1. Ga9Mn2Ca (space group P6/mmm): DFT-r2SCAN ρλ product along the least favorable axis 35.1 ×10⁻¹⁶ Ω m²
2. Au5Pd4 (space group Immm): DFT-r2SCAN ρλ product along the least favorable axis 13.0 ×10⁻¹⁶ Ω m²
3. ZnPt6Ni2 (space group P42/mnm): DFT-r2SCAN ρλ product along the least favorable axis 11.8 ×10⁻¹⁶ Ω m², spin polarization of the current -13 %
4. Bi3GaZr5 (space group P63/mcm): DFT-r2SCAN ρλ product along the least favorable axis 41.0 ×10⁻¹⁶ Ω m²
5. ordered Mg0.875Zn0.125 (space group I4/mmm): DFT-r2SCAN ρλ product along the least favorable axis 9.60 ×10⁻¹⁶ Ω m²
6. Pt2ZrScSr (space group I-4m2): DFT-r2SCAN ρλ product along the least favorable axis 20.6 ×10⁻¹⁶ Ω m²
7. La2Au3Al4Si2 (space group Cmmm): DFT-r2SCAN ρλ product along the least favorable axis 35.6 ×10⁻¹⁶ Ω m²
8. Zr3CrS8 (space group R-3m): r2SCAN+rVV10 ρλ product along the least favorable axis 72.6 ×10⁻¹⁶ Ω m²
9. ZnSc2Si2 (space group C2/m): DFT-r2SCAN ρλ product along the least favorable axis 29.7 ×10⁻¹⁶ Ω m²
10. GaIn6Ca2 (space group Cmmm): DFT-r2SCAN ρλ product along the least favorable axis 16.6 ×10⁻¹⁶ Ω m²
11. AlGa8Zn5 (space group I-4): DFT-r2SCAN ρλ product along the least favorable axis 16.8 ×10⁻¹⁶ Ω m²
12. AlY4Si4 (space group C2/m): DFT-r2SCAN ρλ product along the least favorable axis 32.0 ×10⁻¹⁶ Ω m²
13. CrAg3Cl8 (space group C222): r2SCAN+U+rVV10 ρλ product along the least favorable axis 656 ×10⁻¹⁶ Ω m², spin polarization of the current 9 %
14. Ag5ZnGa6 (space group C2/m): DFT-r2SCAN ρλ product along the least favorable axis 12.5 ×10⁻¹⁶ Ω m²
15. In4PtIrSr2 (space group Amm2): DFT-r2SCAN ρλ product along the least favorable axis 30.9 ×10⁻¹⁶ Ω m²
16. Zn5ZrY4 (space group P4/mmm): DFT-r2SCAN ρλ product along the least favorable axis 19.5 ×10⁻¹⁶ Ω m²